CuAl5 in P4/mmm was studied in r2SCAN, where its formation energy equals -0.06 eV per atom.

CaAsO3 in P-1 was studied in r2SCAN, where its elastic constant (C44) equals 24.7 GPa, its elastic constant (C55) equals 37.7 GPa, its elastic constant (C66) equals 26.7 GPa, its elastic constant (C14) equals 10.6 GPa, its elastic constant (C15) equals 19.4 GPa and its elastic constant (C16) equals 9.8 GPa.

Within r2SCAN+rVV10, AgAuTe2Se2 in P2/c is found to have a bulk modulus of 40 GPa.

Within r2SCAN, Y2ScGaN in P4/mmm is found to have a field gradient Vzz (Y) of -15.1 ×10²¹ V/m², a field gradient's asymmetry (Y) of 0.02, a field gradient Vzz (Sc) of -10.1 ×10²¹ V/m², a field gradient's asymmetry (Sc) of 0.00, a quadrupole coupling size (Sc) of 53.9 MHz and a highest NQR line (Sc) of 11.5 MHz.

Within r2SCAN, Ta4FeSi3 in I4/mcm is found to have a magnetic moment of 0.31 μB per atom.

ScRh6P4 in P-6 was studied in r2SCAN, where its wavelength (dip in reflectance) equals 610 nm and its reflectance (dip in reflectance) equals 48 %.

Within r2SCAN, Y3MgC in Pm-3m is found to have a permittivity at 633 nm (ε1) of 9.3 and a permittivity at 633 nm (ε2) of 14.

Within r2SCAN, BaSbS2F in P4/nmm is found to have a volume of 24.1 Å³ per atom.

Within r2SCAN, Ni9CuAl2 in P4/mmm is found to have a resistivity times mean free path along worst axis of 15.9 ×10⁻¹⁶ Ω m² and a spin polarisation of current of 43 %.

Within r2SCAN, Sr3UO2(TeO3)4 in C2/c is found to have an energy above hull of 0.0 meV/atom, a cohesive energy of 4.93 eV/atom, a density of 5.30 g/cm³ and a formation energy with spin-orbit coupling of -2.215 eV/atom.

LaScFe2Ge2C in Cm was studied in r2SCAN, where its electrons per atom (filled shells, La 5d) equals 2.3, its electrons per atom (filled shells, La 4f) equals 0.2, its band centre from the Fermi level (filled shells, La 4f) equals -2.06 eV, its electrons per atom (filled shells, Sc 3d) equals 1.7, its band centre from the Fermi level (filled shells, Sc 3d) equals -2.15 eV and its electrons per atom (filled shells, Fe 3d) equals 6.7.

Within r2SCAN, ScHf2Ni9 in R-3m is found to have a mean Bader charge (Sc) of 1.63 e, a mean Bader charge (Hf) of 1.54 e and a mean Bader charge (Ni) of -0.52 e.

C15 CaNi2 was studied in r2SCAN + SOC, where its spin magnetisation equals 0.10 T.

C14H10N8S2 in P-1 was studied in r2SCAN + SOC, where its valence spin splitting equals 0.00 meV, its valence spin splitting coefficient α equals 0.00 eV Å, its conduction spin splitting equals 0.00 meV and its conduction spin splitting coefficient α equals 0.00 eV Å.

Within HSE06, Na3Cd2Cl7 in Cmc21 is found to have a calculated band gap of 4.56 eV.

Within r2SCAN+rVV10 shifted to the HSE06 gap, C26H28Cl2N4O2RuS2 in C2 is found to have a refractive index at long wavelengths of 1.93, an electronic permittivity of 3.73, a refractive index at 589 nm of 2.06, a birefringence at long wavelengths of 0.417, a birefringence at 589 nm of 0.591 and a Abbe number of 7.0.